First-principles data

Task: estimate the r2SCAN+U result for BaSr2Mn2Si4O14 (space group C2).
Answer: specific heat at constant volume at 298 K 0.524 J g⁻¹ K⁻¹

Q: What does r²SCAN give for Cu2Al2Se3S (space group C2)?
A: The specific heat at constant volume at 298 K is 0.401 J g⁻¹ K⁻¹.

Q: What does r²SCAN give for ZrS2 (space group P21/m, No. 11)?
A: The specific heat at constant volume at 298 K is 0.432 J g⁻¹ K⁻¹.

Task: estimate the r²SCAN result for Y3GaS6 (space group Cmc21).
Answer: specific heat at constant volume at 298 K 0.430 J g⁻¹ K⁻¹

Task: estimate the r2SCAN+U result for triclinic CoV2O6.
Answer: specific heat at constant volume at 298 K 0.633 J g⁻¹ K⁻¹

Q: What does r²SCAN give for HoCuS2 (space group Pnma)?
A: The specific heat at constant volume at 298 K is 0.317 J g⁻¹ K⁻¹.

Task: estimate the r2SCAN+rVV10 result for Ba3GeS5 (space group I4/mcm).
Answer: specific heat at constant volume at 298 K 0.324 J g⁻¹ K⁻¹

Task: estimate the r²SCAN result for SrCu2O3 (space group Cmmm, No. 65).
Answer: specific heat at constant volume at 298 K 0.474 J g⁻¹ K⁻¹

Task: estimate the r2SCAN+rVV10 result for salesite Cu(IO3)(OH).
Answer: specific heat at constant volume at 298 K 0.473 J g⁻¹ K⁻¹

Q: What does r2SCAN+rVV10 give for ordered Hg0.25Zn0.75Te (space group Pmn21, No. 31)?
A: The specific heat at constant volume at 298 K is 0.213 J g⁻¹ K⁻¹.

Q: What does r2SCAN+U give for Na4NiTeO6 (space group P-1, No. 2)?
A: The specific heat at constant volume at 298 K is 0.633 J g⁻¹ K⁻¹.

Q: What does r²SCAN give for Ca2ZnAsP (space group Cmc21, No. 36)?
A: The specific heat at constant volume at 298 K is 0.464 J g⁻¹ K⁻¹.

Q: What does r2SCAN+U give for MnTaO4 (space group C2/m, No. 12)?
A: The specific heat at constant volume at 298 K is 0.374 J g⁻¹ K⁻¹.

Task: estimate the r²SCAN result for Ca2Ge7O16 (space group P-4b2).
Answer: specific heat at constant volume at 298 K 0.522 J g⁻¹ K⁻¹

Q: What does r²SCAN give for KNd(SO4)2 (space group P-1, No. 2)?
A: The specific heat at constant volume at 298 K is 0.529 J g⁻¹ K⁻¹.

Task: estimate the r2SCAN+U result for Cs6Cr2O7 (space group P21/c).
Answer: specific heat at constant volume at 298 K 0.319 J g⁻¹ K⁻¹

Task: estimate the r2SCAN+U result for NaNiF3 (space group Pnma, No. 62).
Answer: specific heat at constant volume at 298 K 0.778 J g⁻¹ K⁻¹

Q: What does r²SCAN give for AlP (space group P42/mnm, No. 136)?
A: The specific heat at constant volume at 298 K is 0.709 J g⁻¹ K⁻¹.

Q: What does r²SCAN give for K6CdO4 (space group P63mc, No. 186)?
A: The specific heat at constant volume at 298 K is 0.618 J g⁻¹ K⁻¹.

Task: estimate the r²SCAN result for Nd3WO6(BO3) (space group P63, No. 173).
Answer: specific heat at constant volume at 298 K 0.331 J g⁻¹ K⁻¹

Task: estimate the r²SCAN result for Ba3Sc2O5Te (space group P4/mmm, No. 123).
Answer: specific heat at constant volume at 298 K 0.335 J g⁻¹ K⁻¹

Task: estimate the r²SCAN result for Ba2Cu(BO3)2 (space group C2/m, No. 12).
Answer: specific heat at constant volume at 298 K 0.418 J g⁻¹ K⁻¹

Task: estimate the r²SCAN result for ThTi2O6 (space group C2/c).
Answer: specific heat at constant volume at 298 K 0.402 J g⁻¹ K⁻¹

Task: estimate the r²SCAN result for Sm4Si2O7S3 (space group I41/amd).
Answer: specific heat at constant volume at 298 K 0.351 J g⁻¹ K⁻¹

Task: estimate the r²SCAN result for BaCa(HPO4)2 (space group P21/c).
Answer: specific heat at constant volume at 298 K 0.571 J g⁻¹ K⁻¹

Task: estimate the r2SCAN+rVV10 result for CdGa4Sb4S (space group R3m).
Answer: specific heat at constant volume at 298 K 0.259 J g⁻¹ K⁻¹

Task: estimate the r²SCAN result for BaZn(BO3)F (space group P-6).
Answer: specific heat at constant volume at 298 K 0.455 J g⁻¹ K⁻¹

Task: estimate the r²SCAN result for Na2CrO4 (space group Cmcm, No. 63).
Answer: specific heat at constant volume at 298 K 0.823 J g⁻¹ K⁻¹

Task: estimate the r2SCAN+U result for Ba3Hf2VO9 (space group C2/m, No. 12).
Answer: specific heat at constant volume at 298 K 0.320 J g⁻¹ K⁻¹

Task: estimate the r2SCAN+U result for AgNiRuF6 (space group P-31c, No. 163).
Answer: specific heat at constant volume at 298 K 0.504 J g⁻¹ K⁻¹

Q: What does r²SCAN give for Rb2Cu2TiS4 (space group P42/mcm, No. 132)?
A: The specific heat at constant volume at 298 K is 0.435 J g⁻¹ K⁻¹.

Q: What does r2SCAN+rVV10 give for K2CaZrSe4 (space group P2/m, No. 10)?
A: The specific heat at constant volume at 298 K is 0.364 J g⁻¹ K⁻¹.